compound  symmetry  case  theory  lowest ω$_{opt}$(Γ) (< 0 if imaginary) [cm-1]
CO$_2$-III  Cmce, No. 64  at p = 6 GPa  LDA  115.6